Computed values

[AM05] Na6CS (space group No. 187): mean density of states in a window of roughly ±0.2 eV centred on EF = 0.223 states/eV per atom
[SevenNet-l3i5 (machine-learned potential)] Zn4InScO7 (space group No. 194): lowest optical phonon frequency at Γ (imaginary shown as negative) = 27.20 1/cm
[DFT-PBE] TaMo (space group No. 65): cell length a = 3.238 Å, unit-cell parameter b = 4.660 Å, unit-cell edge length c = 4.480 Å, calculated density = 13.60 g/cm³, mean nearest-neighbour distance = 2.764 Å, shortest Mo nearest-neighbour distance = 2.764 Å
[PET-MAD-S 1.6 (machine-learned potential)] K2TaNbO6 (space group No. 6), -2.25% biaxial strain parallel to (001), zero out-of-plane strain: lowest optical phonon frequency at Γ (imaginary shown as negative) = 77.38 1/cm
[WC] TiSSe, sheet (remark: doubtful): mean density of states in a window of roughly ±0.2 eV centred on EF = 0.169 states/eV per atom
[PET-OMAD-S (machine-learned potential)] beta-CoGa, [110] axis strained by -3.6%, remaining dimensions unchanged: lowest optical phonon frequency at Γ (imaginary shown as negative) = 231.6 1/cm
[bond-order (force field)] Cd4Te3Se (space group No. 215), +1% equibiaxial strain in (111): strain energy Es = 1.509 meV atom⁻¹, ⟨σ∥⟩ (tension positive) = 0.735 GPa
[DFT-PBEsol] ordered chalcopyrite ZnSnP2 (remark: doubtful: it includes the strain energy of another functional's geometry): enthalpy of formation = -0.19 eV atom⁻¹; vs measured: formation enthalpy -86.6 kJ/mol, or -0.224 eV/atom
[SevenNet-l3i5 (machine-learned potential)] LaBiAl2O6 (space group No. 121): lowest optical phonon frequency at Γ (imaginary shown as negative) = -122.8 1/cm
[HSE06@PBE] Al2Ga2P3As (space group Pm), at 1.5 GPa: computed smallest direct gap = 2.137 eV
[DFT (r2SCAN)] InAlP2 (space group No. 160), [11-20] axis strained by +2.4%, remaining dimensions unchanged: hole conductivity effective mass (directional harmonic mean) = 0.285 m0, strain energy Es = 5.608 meV atom⁻¹, uniaxial stress (+ tensile, − compressive) = 3.190 GPa
[DFT-PBE] GeBiSbTe4, nanosheet, biaxially strained in plane by +2.4% (remark: doubtful: the gap is so narrow that the bands may be crossed or inverted): computed band gap = 0.08 eV